First-principles data

r2SCAN+rVV10 gives monoclinic Ag₂PS₅ (Cm, no. 8) a bare Drude plasma energy of 2.07 eV, a smallest principal value of unscreened ħω_p of 0.62 eV, a lowest plasmon energy of 18.23 eV, a threshold photon energy ħω_ib for interband absorption of 0.36 eV, a solar absorptance αs (opaque) of 77 % and a VLT (10 nm film) of 72 %. r2SCAN predicts that monoclinic Au₈Sn₂Ge (C2/m, no. 12) has a bare Drude plasma energy of 5.48 eV, a smallest principal value of unscreened ħω_p of 4.71 eV, a lowest plasmon energy of 10.77 eV, a plasmonic figure of merit −ε′/ε″ at 633 nm of 1.1, a solar absorptance αs (opaque) of 25 % and a VLT (10 nm film) of 26 %. r2SCAN+rVV10 gives monoclinic Rb₂Pd₃P₂ (C2, no. 5) a bare Drude plasma energy of 2.79 eV, a smallest principal value of unscreened ħω_p of 0.49 eV, a lowest plasmon energy of 2.27 eV, an energy width of the transparent range above the plasmon of 0.00 eV, a solar absorptance αs (opaque) of 61 % and a VLT (10 nm film) of 60 %. r2SCAN predicts that trigonal BaCaPt₂Sn₂ (P-3m1, no. 164) has a bare Drude plasma energy of 4.26 eV, a smallest principal value of unscreened ħω_p of 1.68 eV, a lowest plasmon energy of 11.00 eV, a solar absorptance αs (opaque) of 47 %, a VLT (10 nm film) of 33 % and a bandwidth of hyperbolic dispersion of 0.06 eV. r2SCAN predicts that orthorhombic Ni₂RhZn (Cmmm, no. 65) has a bare Drude plasma energy of 5.95 eV, a smallest principal value of unscreened ħω_p of 5.21 eV, a plasmonic figure of merit −ε′/ε″ at 633 nm of 0.63, a solar absorptance αs (opaque) of 29 %, a VLT (10 nm film) of 23 % and a bandwidth of hyperbolic dispersion of 0.00 eV. r2SCAN predicts that trigonal Ta₃MoGa₂C₂ (P3m1, no. 156) has a bare Drude plasma energy of 4.52 eV, a smallest principal value of unscreened ħω_p of 2.21 eV, a lowest plasmon energy of 21.65 eV, a solar absorptance αs (opaque) of 44 %, a VLT (10 nm film) of 27 % and a bandwidth of hyperbolic dispersion of 0.00 eV. r2SCAN gives hexagonal Sc₆MgTe₂ (P-62m, no. 189) a bare Drude plasma energy of 2.23 eV, a smallest principal value of unscreened ħω_p of 1.49 eV, a lowest plasmon energy of 14.71 eV, a plasmonic figure of merit −ε′/ε″ at 633 nm of 0.12, a solar absorptance αs (opaque) of 50 % and a VLT (10 nm film) of 37 %. r2SCAN predicts that orthorhombic Au₃Zn₄ (Immm, no. 71) has a bare Drude plasma energy of 8.18 eV, a smallest principal value of unscreened ħω_p of 7.02 eV, a plasmonic figure of merit −ε′/ε″ at 633 nm of 1.8, a solar absorptance αs (opaque) of 19 %, a VLT (10 nm film) of 29 % and a bandwidth of hyperbolic dispersion of 0.00 eV. r2SCAN predicts that A15 Ta₃Au (Pm-3n, no. 223) has a bare Drude plasma energy of 4.03 eV, a lowest plasmon energy of 17.86 eV, a plasmonic figure of merit −ε′/ε″ at 633 nm of 0.04, a solar absorptance αs (opaque) of 36 %, a VLT (10 nm film) of 14 % and an average interband ε₂ between 800 and 2500 nm of 53. r2SCAN gives YZn11 (I41/amd) a bare Drude plasma energy of 4.06 eV, a smallest principal value of unscreened ħω_p of 3.79 eV, a lowest plasmon energy of 12.58 eV, a solar absorptance αs (opaque) of 33 %, a VLT (10 nm film) of 8 % and a bandwidth of hyperbolic dispersion of 0.00 eV. r2SCAN gives orthorhombic Ba₃Pt₂Zn₉ (Immm, no. 71) a bare Drude plasma energy of 4.02 eV, a smallest principal value of unscreened ħω_p of 2.89 eV, a lowest plasmon energy of 9.84 eV, a plasmonic figure of merit −ε′/ε″ at 633 nm of 0.45, a solar absorptance αs (opaque) of 38 % and a VLT (10 nm film) of 36 %. r2SCAN gives tetragonal Co₃Zn₄ (I4/mmm, no. 139) a bare Drude plasma energy of 6.50 eV, a smallest principal value of unscreened ħω_p of 6.01 eV, a lowest plasmon energy of 13.95 eV, a plasmonic figure of merit −ε′/ε″ at 633 nm of 0.31, a solar absorptance αs (opaque) of 33 % and a VLT (10 nm film) of 22 %. r2SCAN predicts that orthorhombic Ca₃Ag₉In₂ (Immm, no. 71) has a bare Drude plasma energy of 4.51 eV, a smallest principal value of unscreened ħω_p of 3.83 eV, a lowest plasmon energy of 8.37 eV, a plasmonic figure of merit −ε′/ε″ at 633 nm of 1.6, a solar absorptance αs (opaque) of 22 % and a VLT (10 nm film) of 38 %. r2SCAN gives tetragonal Co₂RhIr (I-4m2, no. 119) a bare Drude plasma energy of 5.04 eV, a plasmonic figure of merit −ε′/ε″ at 633 nm of 0.12, a solar absorptance αs (opaque) of 29 %, a VLT (10 nm film) of 8 %, a bandwidth of hyperbolic dispersion of 0.00 eV and an average interband ε₂ between 800 and 2500 nm of 65. r2SCAN+rVV10 gives La2Au2Bi (P4/mbm) a bare Drude plasma energy of 3.48 eV, a smallest principal value of unscreened ħω_p of 3.35 eV, a lowest plasmon energy of 12.54 eV, a plasmonic figure of merit −ε′/ε″ at 633 nm of 0.23, a solar absorptance αs (opaque) of 42 % and a VLT (10 nm film) of 27 %. r2SCAN+rVV10 gives SrY5Se6 (C2/m) a bare Drude plasma energy of 4.60 eV, a smallest principal value of unscreened ħω_p of 4.10 eV, a lowest plasmon energy of 2.49 eV, an energy width of the transparent range above the plasmon of 0.00 eV, a plasmonic figure of merit −ε′/ε″ at 633 nm of 2.3 and a solar absorptance αs (opaque) of 34 %. r2SCAN gives orthorhombic Sc₃ZrAs₄ (Cmmm, no. 65) a bare Drude plasma energy of 4.01 eV, a smallest principal value of unscreened ħω_p of 3.95 eV, a lowest plasmon energy of 17.67 eV, a solar absorptance αs (opaque) of 58 %, a VLT (10 nm film) of 32 % and a bandwidth of hyperbolic dispersion of 0.00 eV. r2SCAN gives tetragonal TiHg (P4/mmm, no. 123) a bare Drude plasma energy of 4.37 eV, a smallest principal value of unscreened ħω_p of 3.44 eV, a lowest plasmon energy of 12.78 eV, a solar absorptance αs (opaque) of 47 %, a VLT (10 nm film) of 26 % and a bandwidth of hyperbolic dispersion of 0.00 eV. r2SCAN gives tetragonal BaNb₇O₉ (P4/mmm, no. 123) a bare Drude plasma energy of 2.96 eV, a smallest principal value of unscreened ħω_p of 1.54 eV, a lowest plasmon energy of 13.33 eV, a solar absorptance αs (opaque) of 53 %, a VLT (10 nm film) of 33 % and a bandwidth of hyperbolic dispersion of 0.01 eV. r2SCAN predicts that B2 YAl has a bare Drude plasma energy of 3.77 eV, a lowest plasmon energy of 13.70 eV, a threshold photon energy ħω_ib for interband absorption of 0.43 eV, a plasmonic figure of merit −ε′/ε″ at 633 nm of 0.05, a solar absorptance αs (opaque) of 42 % and a VLT (10 nm film) of 15 %. r2SCAN predicts that hexagonal Ba₅Ga₂Al₃Ge (P-6m2, no. 187) has a bare Drude plasma energy of 2.05 eV, a smallest principal value of unscreened ħω_p of 1.46 eV, a lowest plasmon energy of 9.93 eV, a solar absorptance αs (opaque) of 49 %, a VLT (10 nm film) of 26 % and a bandwidth of hyperbolic dispersion of 0.00 eV. r2SCAN predicts that tetragonal MgAu₅Ga (P4/mmm, no. 123) has a bare Drude plasma energy of 7.89 eV, a smallest principal value of unscreened ħω_p of 7.83 eV, a plasmonic figure of merit −ε′/ε″ at 633 nm of 1.7, a solar absorptance αs (opaque) of 19 %, a VLT (10 nm film) of 33 % and a bandwidth of hyperbolic dispersion of 0.00 eV. r2SCAN predicts that tetragonal YFe₂Ge₂ (I4/mmm, no. 139) has a bare Drude plasma energy of 3.89 eV, a smallest principal value of unscreened ħω_p of 3.69 eV, a lowest plasmon energy of 16.38 eV, a plasmonic figure of merit −ε′/ε″ at 633 nm of 0.06, a solar absorptance αs (opaque) of 48 % and a VLT (10 nm film) of 33 %. r2SCAN gives ScPd2Ga (Fm-3m) a bare Drude plasma energy of 5.94 eV, a lowest plasmon energy of 12.97 eV, a plasmonic figure of merit −ε′/ε″ at 633 nm of 0.81, a solar absorptance αs (opaque) of 40 %, a VLT (10 nm film) of 55 % and an average interband ε₂ between 800 and 2500 nm of 22.